| crystal | space group | method | remark | W4S3Se4Te–Nb4S3Se4Te mixing energy (Cm endmembers as reference) [meV atom⁻¹] |
|---|---|---|---|---|
| ordered NbWS1.5Se2Te0.5 | Cm | MACE-MPA-0 (machine-learned potential) | doubtful: it includes the strain energy of another functional's geometry | -11.20 |
| NbW3S3Se4Te | Cm | r2SCAN+rVV10 | doubtful: it includes the strain energy of another functional's geometry | 5.728 |